compound & symmetry & system & method & remark & result \\
\hline
L10 FeNi & - & (110) facet, 8.7 Å film & MEAM (force field) & - & specific surface energy 2.1 J/m2 \\
BaAg2AlSe4 & I222 & (100) surface, 10.4 Å film & PBEsol+D3(BJ) & doubtful: a label or description may not fit the structure that was computed & electron work function 5.5 eV \\
F6MgRb2Zn & P4/mmm, No. 123 & neutral rubidium vacancy, 30-atom cell & DFT-r2SCAN & - & total magnetic moment per cell 1 μB; largest on-site spin moment 0.121 μB \\
InBi & P4/nmm & Te substituting for Bi, 1 in 16 & DFT-r2SCAN & doubtful: it relaxed to a cell whose proportions differ from the given one's by over 8% & electronic DOS in a window of about ±0.4 eV centered on the Fermi energy 0.276 states/eV per atom \\